Simulation summary

## MnScO3 (P2_1/c, no. 14)
r2SCAN+U results
formation energy per atom: -2.95 eV atom⁻¹

## KSeO2F (P2_1/m, no. 11)
r²SCAN results
formation energy per atom: -1.65 eV atom⁻¹

## Cu2VO3(PO4) (Cm, no. 8)
r²SCAN results
formation energy per atom: -1.84 eV atom⁻¹

## Sr2ZnSbN (P21/m)
r2SCAN+rVV10 results
formation energy per atom: -0.94 eV atom⁻¹

## BaCaCrF7 (P2/c, no. 13)
r2SCAN+U results
formation energy per atom: -3.81 eV atom⁻¹

## orthorhombic CsPbBr3 (Pnma)
r2SCAN+rVV10 results
formation energy per atom: -1.49 eV atom⁻¹

## Ba3AlHO4 (Pnma, no. 62)
r²SCAN results
formation energy per atom: -2.71 eV atom⁻¹

## Li2S2O7 (Pnma, no. 62)
r²SCAN results
formation energy per atom: -1.77 eV atom⁻¹

## EuCuSF (P4/nmm, no. 129)
r²SCAN results
formation energy per atom: -2.26 eV atom⁻¹

## Ba2Cu2GaF12 (P-1, no. 2)
r²SCAN results
formation energy per atom: -2.95 eV atom⁻¹

## ordered Sr0.5Ca0.5Te0.5Se0.5 (R3m, no. 160)
r2SCAN+rVV10 results
formation energy per atom: -2.15 eV atom⁻¹

## RuTeSe (P2_13, no. 198)
r²SCAN results
formation energy per atom: -0.45 eV atom⁻¹

## LiSCN (Pnma, no. 62)
r2SCAN+rVV10 results
formation energy per atom: -0.46 eV atom⁻¹

## La3Ta2N5Se2 (I4/mmm, no. 139)
r²SCAN results
formation energy per atom: -1.81 eV atom⁻¹

## La2ScVS6 (P2_1/c, no. 14)
r²SCAN results
formation energy per atom: -2.12 eV atom⁻¹

## ordered In0.5Al0.5Te (I4/mcm, no. 140)
r2SCAN+rVV10 results
formation energy per atom: -0.45 eV atom⁻¹

## Ho2Cu(SO4)2(TeO3)2 (P-1, no. 2)
r²SCAN results
formation energy per atom: -2.00 eV atom⁻¹

## Sr3VO6 (Cmc2_1, no. 36)
r²SCAN results
formation energy per atom: -2.87 eV atom⁻¹

## BaAl2As2O7 (R32, no. 155)
r²SCAN results
formation energy per atom: -2.54 eV atom⁻¹

## MnOSe (Pnma, no. 62)
r2SCAN+rVV10 results
formation energy per atom: -1.27 eV atom⁻¹

## C2H6KN4O4P (Fdd2, no. 43)
r2SCAN+rVV10 results
formation energy per atom: -1.00 eV atom⁻¹

## Fe2WO6 (Pbcn)
r2SCAN+U results
formation energy per atom: -1.91 eV atom⁻¹

## ordered Zr0.5Ti0.5S2 (P2/m, no. 10)
r2SCAN+rVV10 results
formation energy per atom: -1.63 eV atom⁻¹

## PbHfS3 (Pnma)
r2SCAN+rVV10 results
formation energy per atom: -1.37 eV atom⁻¹

## NiRhTeO6 (P4_2nm, no. 102)
r2SCAN+U results
formation energy per atom: -1.15 eV atom⁻¹

## PdAuF6 (P2_1/c, no. 14)
r2SCAN+rVV10 results
formation energy per atom: -1.27 eV atom⁻¹

## Ag2TiF6 (P42/mnm)
r²SCAN results
formation energy per atom: -2.59 eV atom⁻¹

## Nb5Te4 (I4/m, no. 87)
r²SCAN results
formation energy per atom: -0.44 eV atom⁻¹

## KDy(CO3)2 (C2/c, no. 15)
r²SCAN results
formation energy per atom: -2.34 eV atom⁻¹

## K2Zn(H2P2O7)2·2H2O (P-1, no. 2)
r²SCAN results
formation energy per atom: -1.87 eV atom⁻¹

## KMgBr2Cl (P2_1/m, no. 11)
r2SCAN+rVV10 results
formation energy per atom: -1.94 eV atom⁻¹

## Nb3Se2 (I4/mmm, no. 139)
r2SCAN+rVV10 results
formation energy per atom: -0.72 eV atom⁻¹